r2SCAN+rVV10 run on Pb2InI5 [I4/mcm] finished: number of 5p electrons per iodine atom in filled states = 5.3, I 5p-band center vs. VBM (occupied states) = -1.55 eV
DFT-r2SCAN run on Zr4NiSi4 [C2/m] finished: shear modulus μ = 106 GPa, elastic modulus = 260 GPa, Poisson's ratio (μ) = 0.22, density = 5.92 g cm⁻³, modulus of hydrostatic compression = 156 GPa, universal elastic anisotropy (AU) = 0.21
DFT-r2SCAN run on LaPd4Al [Cmmm] finished: ωp = 3.81 eV, r.m.s. Fermi speed = 5.88 ×10⁵ m/s, figure of merit ρ0λ = 21.1 ×10⁻¹⁶ Ω m², minimum unscreened plasma frequency = 3.20 eV, maximum plasma energy ħω_p = 4.40 eV, best-axis ρλ = 15.6 ×10⁻¹⁶ Ω m²
DFT-r2SCAN run on Sr3Ca [Pmmm] finished: mean Bader charge on strontium atoms = 0.37 e, mean Bader charge on calcium atoms = -1.12 e
DFT-r2SCAN run on Sc3Ag4Al2 [C2/m] finished: N_3d(EF) of Sc in states/(eV·Sc atom) = 0.99, N_4d(EF) of Ag in states/(eV·Ag atom) = 0.071, N_3p(EF) of Al in states/(eV·Al atom) = 0.48
DFT-r2SCAN run on GaSbO4 [Cmmm] finished: bulk/shear modulus ratio = 1.91, speed of sound (longitudinal) = 7.37 km s⁻¹, transverse sound velocity = 4.09 km s⁻¹, vm = 4.56 km s⁻¹, Debye temp. = 615 K, minimum lattice thermal conductivity = 1.8 W m-1 K-1
DFT-HSE06 run on Rb3Tl3MgBr8 [R-3m] finished: theoretical VBM–CBM gap = 4.27 eV
r2SCAN+rVV10 run on AcAu2Br8 [I422] finished: theoretical VBM–CBM gap = 0.00 eV
DFT-r2SCAN run on CsRu(PO4)2 [P-3] finished: magnetic moment per atom = 0.00 Bohr magnetons per atom
DFT-r2SCAN run on MnS2 [Fd-3m] finished: solar-weighted absorptance of an optically thick sample = 56 %, VLT (10 nm film) = 31 %, mean imaginary dielectric constant ε₂ due to interband transitions at wavelengths of 800 to 2500 nm = 7.5
r2SCAN+U shifted to the HSE06 gap run on Mg6NiCoO8 [P4/mmm] finished: long-wavelength index of refraction = 1.82, electronic dielectric constant = 3.30, optical constant n at 589 nm = 1.84, optical anisotropy Δn in the long-wavelength limit = 0.002, Δn at 589 nm = 0.003, Abbe's number = 40
DFT-r2SCAN run on SrRuRhSb2 [I-4m2] finished: mean imaginary dielectric constant ε₂ due to interband transitions at wavelengths of 800 to 2500 nm = 23
DFT-r2SCAN run on Y4NbN5 [I4] finished: interband ε2 at 3 eV = 3.3, interband ε2 at 5 eV = 5.0
r2SCAN+rVV10 run on ZnV2Te4 [I41/amd] finished: ωp = 0.85 eV, r.m.s. Fermi speed = 2.28 ×10⁵ m/s, figure of merit ρ0λ = 174 ×10⁻¹⁶ Ω m², minimum unscreened plasma frequency = 0.80 eV, maximum plasma energy ħω_p = 0.96 eV, best-axis ρλ = 146 ×10⁻¹⁶ Ω m²
DFT-r2SCAN run on CoNi5 [P4/mmm] finished: mean Bader charge on cobalt atoms = 0.16 e, mean Bader charge on nickel atoms = -0.03 e
DFT-r2SCAN run on CaNiPN [P4/nmm] finished: mean Bader charge on calcium atoms = 1.49 e, mean Bader charge on nickel atoms = 0.04 e, mean Bader charge on phosphorus atoms = 0.50 e, mean Bader charge on nitrogen atoms = -2.03 e
DFT-r2SCAN run on VCrAl [P3m1] finished: antiferromagnetic ordering temperature = 1520 K, mean-field estimate of the ordering temperature = 2330 K, Curie-Weiss temperature θCW = -3470 K, energy span of the magnon dispersion = 682 meV, spin-wave velocity vsw (maximum) = 190 km s⁻¹
DFT-HSE06 run on Na3PO3S [R3c] finished: theoretical VBM–CBM gap = 5.46 eV
DFT-r2SCAN run on Ti3Zn2Ga [Cmmm] finished: Ga quadrupolar coupling constant CQ (absolute value) = 28.0 MHz, Ga NQR frequency ν_NQR (highest line) = 14.0 MHz
DFT-HSE06 run on CsLaMo2O8 [P-3m1] finished: theoretical min. direct gap = 5.69 eV, theoretical energy gap including spin-orbit interaction = 5.62 eV
r2SCAN+rVV10 shifted to the HSE06 gap run on C6H6Cl2FeN2S2 [C2/c] finished: direct-transition absorption onset at α = 1 × 10⁴ cm⁻¹ = 3.13 eV, theoretical energy difference ΔE (absorption onset minus band gap) = 0.12 eV, direct-transition absorption onset at α = 10 × 10⁴ cm⁻¹ = 3.59 eV, direct contribution to the absorption coefficient at 589 nm = 0.00 per μm, photovoltaic efficiency limit of a 0.5 μm film from direct optical transitions = 2.2 %
DFT-r2SCAN run on La2Pd3InSn4 [P-4m2] finished: g(EF) = 0.36 per eV per atom
r2SCAN+rVV10 run on W2MoTe4Se2 [P3m1] finished: number of 5d electrons per tungsten atom in filled states = 5.1, W 5d-band center vs. VBM (occupied states) = -2.89 eV, number of 4d electrons per molybdenum atom in filled states = 5.5, Mo 4d-band center vs. VBM (occupied states) = -2.36 eV, number of 5s electrons per tellurium atom in filled states = 1.8, Te 5s-band center vs. VBM (occupied states) = -11.38 eV
DFT-r2SCAN run on BiGa2IrO8 [Cmmm] finished: elastic modulus c11 = 481 GPa, elastic modulus c12 = 30.4 GPa, elastic modulus c13 = 101 GPa, elastic modulus c22 = 315 GPa, elastic modulus c23 = 184 GPa, elastic modulus c33 = 441 GPa